Calculated properties

r²SCAN+rVV10 predicts that Ca7Sb3ON (space group I4mm, No. 107) has a density of 3.86 g/cc, a decomposition energy ΔE_d (compound minus competing phases) of 14 meV atom⁻¹ and an energy of cohesion of 4.27 eV atom⁻¹.
r²SCAN+rVV10 predicts that RbAg2VS4 (space group I-42m, No. 121) has a density of 4.25 g/cc, a decomposition energy ΔE_d (compound minus competing phases) of 29 meV atom⁻¹ and an energy of cohesion of 3.82 eV atom⁻¹.
r²SCAN+rVV10 gives CdZn2Se3 (space group Cmc21, No. 36) a density of 5.48 g/cc, a decomposition energy ΔE_d (compound minus competing phases) of 4 meV atom⁻¹ and an energy of cohesion of 2.92 eV atom⁻¹.
r²SCAN+rVV10 predicts that K2BaMgBi2 (space group Pmc21) has a density of 4.90 g/cc and an energy of cohesion of 2.60 eV atom⁻¹.
r²SCAN+U predicts that Ba3FeTa2O9 (space group P-3m1, No. 164) has a density of 7.77 g/cc and a decomposition energy ΔE_d (compound minus competing phases) of -31 meV atom⁻¹.
In experiments on CdGa2Te4 (I-4), the density is 5.77 g/cm³ (defect chalcopyrite). rev-vdW-DF2 predicts that defect chalcopyrite cadmium gallium telluride (space group I-4, No. 82) has a density of 5.58 g/cc and a decomposition energy ΔE_d (compound minus competing phases) of -17 meV atom⁻¹.
r²SCAN+U predicts that Na2MnGeO4 (space group Pc, No. 7) has a density of 3.56 g/cc and a decomposition energy ΔE_d (compound minus competing phases) of -16 meV atom⁻¹.
When PtAl2 (Fm-3m) is measured, the density is 7.963 g/cm³ (X-ray). r2SCAN predicts that CaF2-type platinum dialuminide has a density of 8.04 g/cc, an energy of cohesion of 5.25 eV atom⁻¹ and an electronic density of states at the Fermi level N(E_F) of 0.38 per eV per atom.
r²SCAN+U gives Mn2V7O11 (space group P-1, No. 2) a density of 5.27 g/cc and a decomposition energy ΔE_d (compound minus competing phases) of 44 meV atom⁻¹.
r2SCAN gives ZrCd (space group P4/mmm, No. 123) a density of 7.83 g/cc, a decomposition energy ΔE_d (compound minus competing phases) of -14 meV atom⁻¹, an energy of cohesion of 3.53 eV atom⁻¹ and an electronic density of states at the Fermi level N(E_F) of 0.58 per eV per atom.
r²SCAN+rVV10 gives Li3TlTiSe4 (space group P-43m, No. 215) a density of 3.88 g/cc, a decomposition energy ΔE_d (compound minus competing phases) of 67 meV atom⁻¹ and an energy of cohesion of 3.71 eV atom⁻¹.
r²SCAN+rVV10 gives Rb2Nb2O5S (space group P4mm) a density of 4.39 g/cc, a decomposition energy ΔE_d (compound minus competing phases) of 69 meV atom⁻¹ and an energy of cohesion of 5.72 eV atom⁻¹.
r²SCAN+rVV10 gives CsCrF3 (space group I4/mcm, No. 140) a density of 4.92 g/cc, a decomposition energy ΔE_d (compound minus competing phases) of 56 meV atom⁻¹ and an energy of cohesion of 4.36 eV atom⁻¹.
r2SCAN predicts that TlAgF6 (space group C2, No. 5) has a density of 5.95 g/cc and an energy of cohesion of 2.79 eV atom⁻¹.
PBE predicts that La2YGa4Cl (space group I4/mcm, No. 140) has a density of 6.16 g/cc, a decomposition energy ΔE_d (compound minus competing phases) of 10 meV atom⁻¹, an energy of cohesion of 4.06 eV atom⁻¹ and an electronic density of states at the Fermi level N(E_F) of 0.35 per eV per atom.
r2SCAN predicts that Na3Sc2(BO3)3 (space group R-3c, No. 167) has a density of 2.62 g/cc, a decomposition energy ΔE_d (compound minus competing phases) of 4 meV atom⁻¹ and an energy of cohesion of 6.11 eV atom⁻¹.